DFT results

monoclinic ordered Si0.5Ge0.5 [C2/c] / DFT (PBEsol) / energy relative to the Pmma order -2.886 meV/atom
orthorhombic N2 Nb1 Zr1 [Amm2] / SevenNet-0 (machine-learned potential) / energy relative to the Pmma order -2.051 meV/atom